## VSn2PtS8, sheet, +1.6% biaxial strain in its plane
DFT-LDA results
avg. NN distance rNN: 2.379 Å
thickness between the outermost atoms: 2.887 Å
smallest first-neighbour distance of platinum: 2.354 Å
longest center-to-vertex distance in the Pt coordination polyhedron: 2.376 Å

## Mn6O in P-31m, uniaxial [0001] strain of +1.5%
CHGNet 0.3.0 (machine-learned potential) results
remark: doubtful: it relaxed to a cell whose proportions differ from the given one's by over 8%
strain energy: 1.727 meV atom⁻¹
uniaxial stress (+ tensile, − compressive): 3.570 GPa